We ran HSE06 hybrid DFT on Y2Sc3In2N7 (space group #160) (biaxially strained by -3% in the (0001) plane) and found that its lowest ω_opt(Γ) (< 0 if imaginary) is 68.01 cm^-1.
When BaNi (space group P63/mmc) is calculated with MACE-MPA-0 (machine-learned potential), the lowest ω_opt(Γ) (< 0 if imaginary) is 38.22 cm^-1.